Calculated properties

optB86b-vdW gives Ta₆VCr₂Co₃ [Immm, No. 71] (remark: doubtful: it includes the strain energy of another functional's geometry) an energy of mixing from Ta2CrCo and Ta2VCo in the Fm-3m structure of -0.906 meV/atom.